Formula & Space group & System & Theory & Result \\
\hline
triclinic KP₈ & #1 & - & r2SCAN+rVV10, harmonic & lowest optical phonon at Γ (negative if imaginary) by r2SCAN 33 cm⁻¹; highest phonon at Γ without the LO shift by r2SCAN 500 cm⁻¹; lowest phonon among the waves that double the cell (negative if imaginary) by r2SCAN 18 cm⁻¹; most imaginary phonon (negative, or 0 if there is none) by r2SCAN 0 cm⁻¹; top of the phonon spectrum by r2SCAN 501 cm⁻¹; mean phonon frequency by r2SCAN 263 cm⁻¹ \\
tetragonal RbAg₅Se₃ & #125 & element: Rb & r2SCAN+rVV10, harmonic & lowest optical phonon at Γ (negative if imaginary) by r2SCAN 31 cm⁻¹; highest phonon at Γ without the LO shift by r2SCAN 175 cm⁻¹; lowest phonon among the waves that double the cell (negative if imaginary) by r2SCAN -10 cm⁻¹; most imaginary phonon (negative, or 0 if there is none) by r2SCAN -10 cm⁻¹; top of the phonon spectrum by r2SCAN 179 cm⁻¹ \\